Calculated properties

1. Ir₂SiSnSr in P4/nmm: r2SCAN shear modulus μ 51 GPa, Young's modulus 136 GPa
2. Cu₂Li₄Se₃ in Imm2: r2SCANh calculated smallest valence-to-conduction band separation at the same k-point 2.31 eV, volumetric mass density 4.31 g/cm3
3. H₄I₃N₃Sn in R3m: HSE06 calculated smallest valence-to-conduction band separation at the same k-point 2.53 eV
4. ordered Sr₀.₅Ca₀.₅Rh₂As₂ in P4/mmm, non-spin-polarized: r2SCAN volumetric mass density 7.26 g/cm3, cohesive energy 4.58 eV per atom, Fermi-level density of states 0.64 per eV per atom
5. CsZnFeF6 in Imma: r2SCAN+U volumetric mass density 4.31 g/cm3
6. CuF₁₂Pb₅ in Cmm2: r2SCAN volume 17.2 Å³/atom
7. AgF₁₂Ta₂ in P1̄: r2SCAN+rVV10 (remark: the magnetic order is undecided) largest atomic magnetic moment 0.62 μB, J_s 0.06 T, energy of the lowest non-ferromagnetic order relative to the ferromagnetic state 0.0 meV per magnetic atom
8. RuTe2 in Pa-3: r2SCAN+rVV10 volumetric mass density 8.96 g/cm3, ΔE vs. competing phases -411 meV/atom, cohesive energy 4.31 eV per atom [experimental value: density 9.066 g/cm³ (pyrite)]
9. B₄CoHf in Cmmm: r2SCAN shear modulus μ 181.2 GPa, Young's modulus 440 GPa
10. thulium(III) telluride in R3̄m, non-spin-polarized: r2SCAN+rVV10 formation energy per atom -1.56 eV per atom
11. Co₇Zn in Fm3̄m: r2SCAN volumetric mass density 8.90 g/cm3, ΔE vs. competing phases 64 meV/atom, cohesive energy 4.27 eV per atom, Fermi-level density of states 0.90 per eV per atom
12. BaMn₂Si₂ in I4/mmm: r2SCAN+rVV10 formation energy per atom -0.41 eV per atom